K2Ga2Sb2O7 in P-3m1 was studied in r2SCAN, where its bulk modulus equals 49 GPa. Ag2 Br6 K1 Y1 in R3, rhombohedral was studied in r2SCAN+rVV10, where its formation energy equals -1.40 eV per atom. Within r2SCAN+rVV10, Cl6 K1 Sb1 in C2/c, monoclinic is found to have a field gradient Vzz (K) of -0.53 ×10²¹ V/m², a field gradient's asymmetry (K) of 0.29, a quadrupole coupling size (K) of 0.767 MHz, a highest NQR line (K) of 0.389 MHz, a field gradient Vzz (Sb) of -2.87 ×10²¹ V/m² and a field gradient's asymmetry (Sb) of 0.46. Ag3 Au1 F6 in P2₁/c, monoclinic was studied in r2SCAN, where its nearest neighbours (Au–F) equals 1.96 Å and its nearest neighbours (Ag–F) equals 2.16 Å.